Computed values

According to DFT-PBEsol, Mg₄NbSbAs₆ (space group Cm) (remark: doubtful: the cell and its end members may not have kept one structure) has a mixing energy relative to Mg₂SbAs₃ and Mg₂NbAs₃ in the Cmc21 structure of 56.50 meV atom⁻¹.